{"compound": "Sr2Bi", "space_group": "I4/mmm", "system": "(100) surface, 5.0 Å film", "method": "PET-OMat-S (machine-learned potential)", "surface energy [J/m²]": 0.3}